{"compound": "the Σ51 (551)[1-10] symmetric tilt grain boundary in fcc Cu", "system": "pulled along its normal at 0 K with the lateral lattice held, 48-site bicrystal 2.5 Å across at its narrowest with boundaries 12 Å apart, 450 eV cutoff", "method": "DFT-PBEsol", "remark": "not checked against measurements; a rearranged structure's, as its atoms slid first; usually a few % past an instability", "ideal tensile strength (the highest normal stress) [GPa]": 20.8}